Calculated properties

SnPtSe4 in P2/m, conduction electrons by HSE06 + SOC => S at carrier concentration 1e+18 cm⁻³ and T = 900 K -280 uV/K, S at carrier concentration 1e+19 cm⁻³ and T = 900 K -539 uV/K, S at carrier concentration 1e+20 cm⁻³ and T = 900 K -356 uV/K, S at carrier concentration 1e+21 cm⁻³ and T = 900 K -162 uV/K
K2ZrB2O6 in R-3m, conduction electrons by HSE06 + SOC => S at carrier concentration 1e+18 cm⁻³ and T = 900 K -652 uV/K, S at carrier concentration 1e+19 cm⁻³ and T = 900 K -454 uV/K, S at carrier concentration 1e+20 cm⁻³ and T = 900 K -261 uV/K, S at carrier concentration 1e+21 cm⁻³ and T = 900 K -100 uV/K